Computed values

deposition of solid Mo from MoF₅ vapor and 5/8 equiv of gaseous Si₂H₆ with 5/4 SiF₄ and 15/8 H₂ as gaseous byproducts; optB88-vdW//rev-vdW-DF2 (remark: this method missed its lab check, putting depositions too far uphill); reaction energy from total electronic energies -5.75 eV; Δ_rG at 200 °C, p_i = 1 bar for every gas -6.24 eV; Δ_rG at 300 °C, p_i = 1 bar for every gas -6.34 eV; Δ_rG at 400 °C, p_i = 1 bar for every gas -6.43 eV
the reaction Ru(cymene)(chd)(g) + 5 H2(g) → Ru(s) + 8 C2H4(g), chd: 1,3-cyclohexadiene, cymene: p-cymene; r2SCAN+rVV10//rev-vdW-DF2 (remark: this method missed its lab check, putting depositions too far uphill); reaction energy from total electronic energies 3.06 eV; Δ_rG at 200 °C, p_i = 1 bar for every gas 0.80 eV; Δ_rG at 300 °C, p_i = 1 bar for every gas 0.25 eV; Δ_rG at 400 °C, p_i = 1 bar for every gas -0.28 eV